When the OsLa2LiO6(001) surface (#14) (half a layer of La2O2 termination above 2 O, LiOs, 2 O, La2O2 and 2 O) is calculated with DFT-r2SCAN, the tensile surface stress averaged over directions is 1.1 N/m.